Computed values

With scalar-relativistic ωB97M-V, we obtain for the Ca–Ti pair (neutral atoms, isolated) (lowest electronic state found, relative to the separated-atom limit) (remark: not checked against measurements) a V(r = 0.5 Å) of 905.0 eV, a V(r = 0.6 Å) of 535.9 eV, a V(r = 0.7 Å) of 318.7 eV, a V(r = 0.8 Å) of 190.1 eV, a V(r = 0.9 Å) of 120.4 eV and a V(r = 1 Å) of 80.69 eV.

Calculations on dissolved Al in HfN (Fm-3m) (rich limits set by the pure elements or spontaneous vacancies, ignoring other compounds) with PBEsol on r2SCAN geometries (remark: not checked against measurements) yield a Q_int (equilibrium, Hf-rich, from the most stable site) of 9.56 eV and a Q_int (equilibrium, N-rich, from the most stable site) of 11.46 eV.

Calculations on (2,4-dimethylpentadienyl)(ethylcyclopentadienyl)ruthenium adsorbed on α-cristobalite SiO2(101) with 4.9 single silanols per nm² (molecular adsorbate, areal density 0.61 nm⁻²) with RPBE-D3//r2SCAN+rVV10 (remark: the same calculation in r2SCAN+rVV10 missed its lab check) yield an adsorbate binding energy Eb (more negative = stronger binding) of -0.98 eV.

With r²SCAN, we obtain for an O atom (bonded to 2 Ga and 2 Zn; to 2 Ga and 1 Zn without the defect; 2.96 Å from the defect) at an O vacancy (charge 0; the missing O was bonded to 2 Ga and 1 Zn; nearest metals Ga at 1.4 Å, Zn at 1.8 Å, Ga at 2.1 Å, Ga at 3.3 Å and Zn at 3.3 Å) in non-crystalline Ga-Zn oxide of metal composition Ga:Zn = 1:1 (remark: such values missed their lab check; a learned potential made the glass) a ¹⁷O quadrupole coupling constant (C_Q) of -3.59 MHz and an asymmetry parameter of the nuclear quadrupole interaction of 0.66.

Calculations on HfO₂:Er (Pca2₁, 6.25% cation-site substitution, 1.56% of O sites vacant for charge balance) (biaxially strained (0%) (111) film, one Hf₃₀Er₂O₆₃ special quasi-random supercell, monodomain state, direction 1 the long axis and direction 3 the polar axis, with P measured from fluorite) with PBEsol (remark: not checked against measurements) yield a clamped-film piezoelectric coefficient d33,f along the film normal of -1.62 pm/V.

With CCSD(T)//ωB97X-D3(BJ), we obtain for the gas-phase dissociative ionization e⁻ + AlCpCl2 → AlCpCl + Cl⁺ + 2 e⁻ (remark: not checked against measurements) a minimum energy thermochemically required for the reaction at 0 K of 17.74 eV.

With HSE06 (partly with r2SCAN force constants) + T-matrix and Boltzmann transport, we obtain for substitutional Se in diamond cubic elemental silicon (Fd3̄m) (q = +1, S = 1/2, no scattering by free electrons or holes) (remark: the same calculation in r2SCAN missed its lab check on dopants that give free carriers; leaves out scattering by the defect's spin or reorientation; from a small supercell, whose images affect the defect strongly) a defect concentration at which κ_latt(300 K) is 10% below its defect-free value of 3.6e+18 cm^-3 and a defect concentration at which κ_latt(300 K) is 50% below its defect-free value of 6.9e+19 cm^-3.

With ωB97M-V/SMD//B3LYP-D4, we obtain for the aqueous cleavage of the Si-O bond of Si(CH3)2(OH)-OSiH3 (a cluster model of a low-k organosilicate) by water (3 further explicit waters, in pure water, associative path) (remark: this method missed its lab check) a ΔE_elec of the reactant complex vs. separated reactants of -33.5 kJ mol⁻¹, an electronic energy ΔE of transition state 1 (2 hydrogen transfers and Si–O bond formation) referenced to the free reactants of 74.3 kJ mol⁻¹, an Eel(adduct intermediate) − Eel(separated reactants) of 69.5 kJ mol⁻¹, a ΔE‡_elec (separated reactants → TS2, Si–O bond rupture, 2 × H transfer) of 77.3 kJ mol⁻¹ and an electronic energy of the post-reactive complex measured from the reactants at infinite separation of -21.2 kJ mol⁻¹.

With r²SCAN, we obtain for an O atom (bonded to 2 Ga and 1 Zn; 3.17 Å from the defect) at an O vacancy (charge +2; the missing O was bonded to 1 In, 1 Ga and 2 Zn; nearest metals Ga at 2.4 Å, In at 2.5 Å, Zn at 2.5 Å, Zn at 2.8 Å and Ga at 3.2 Å) in reduced-density amorphous InGaZnO₄ (ρ = 5.53 g cm⁻³) (remark: not checked against measurements; a learned potential made the glass; without the cell's charged background, about 0.2 eV higher per unit of positive charge; with the core hole its sign may differ) an initial-state O 1s core-level binding energy shift relative to the O average in the defect-free film of 0.55 eV and an O 1s binding energy shift in the initial-state approximation, relative to the same atom without the defect of 0.20 eV.

With rev-vdW-DF2, we obtain for the TaBr₅* + AlCl₂* → TaBr₄* + AlBrCl₂* step on the (110) surface of Al₃Ta with Al termination (remark: this method puts whole depositions too far uphill) an energy of reaction with all species adsorbed separately of -1.61 eV.

With rev-vdW-DF2//r2SCAN+rVV10, we obtain for tricarbonyl(cycloheptatriene)molybdenum adsorbed on a full inhibitor layer of acetylacetone (enol) (bound by Hacac → C5H7O2* + ½ H2; 3.3 per nm²), less one molecule per cell, on bare Mo(110) surface (1.54 nm² surface unit cell) (remark: not checked against measurements) an adsorption energy of the intact molecule, negative when bound of -1.21 eV.

With r²SCAN, we obtain for molybdenum hemicarbide (Mo₂C) (Pbcn) a formation energy from the elements of -0.17 eV atom⁻¹. In experiments on it, the formation enthalpy is -52.3 kJ/mol (orthorhombic, 298 K).

Calculations on the loss of one H atom from adsorbed CH₂CH to the Ru(101̄1) surface, leaving CH₂C* and H* with harmonic transition-state theory on RPBE//rev-vdW-DF2 yield a log₁₀ of the forward rate constant kf (s⁻¹) at 200 °C of 12.1, a log₁₀ of the forward rate constant kf (s⁻¹) at 300 °C of 12.3, a log₁₀ of the forward rate constant kf (s⁻¹) at 400 °C of 12.5 and a log10 kb (s⁻¹ per site, unit coverages) at 300 °C of 6.7.

With PBEsol on r2SCAN geometries, we obtain for Nb_Al at the unstable stacking fault along the 1/6[112̄] slip path on (111) in aluminium (Al) (Fm3̄m) (remark: not checked against measurements; the reference site may not be converged) a segregation energy at the site closest to the fault plane (negative = bound) of 0.036 eV.

Calculations on an m-ZrO₂ (1̄11) slab in vacuum (P21/c, 5 cation layers) (each surface carrying 1 added H₂O per 44 Å²) with r2SCAN+rVV10 (remark: not checked against measurements; sensitive to the arrangement of H; the k-mesh can miss a band edge) yield a bulk-referenced electron affinity (average of the two surfaces) of 2.34 eV.

Calculations on the gas-phase reaction InH2(SiH3) → InH + SiH4 with PBE0-D3(BJ) yield an absolute value of the TS imaginary frequency of 496 cm^-1, a r‡(In···H), breaking of 1.981 angstrom, a r‡(In···Si), breaking of 2.531 angstrom and a r‡(Si···H), forming of 1.888 angstrom.